Simulation summary

Crystal & Symmetry & Functional & Calculated energy gap [eV] \\
\hline
triclinic Ag$_{2}$(O$_{2}$)F$_{3}$ & P$\bar{1}$ & DFT-r2SCAN & 0.00 \\
orthorhombic CaNiPdO$_{4}$ & Imma & DFT-HSE06 & 1.79 \\
monoclinic Pb$_{2}$MnPuO$_{6}$ & C2/m & r2SCAN+U & 1.27 \\
orthorhombic YVRh$_{2}$Sb$_{2}$ & Pmn2$_{1}$ & DFT-r2SCAN & 0.49 \\